Mo deposition on an Mo(110) substrate by thermal ALD with sequential exposures to MoO₂F₂ and then Al(CH₃)₃, doses: 10 Pa for 2 s then 100 Pa for 10 s, with 5 s purges by a mean-field microkinetic model on rev-vdW-DF2 (worse than guessing on published processes) (remark: this model missed its lab check; saturation is unsure, as dense layers rebuild the surface; no growth of Mo, with solid C favoured; that may be false, as this functional puts deposition too far uphill; not yet steady) -> net Mo growth per cycle (400 °C) 0.021 atoms/nm²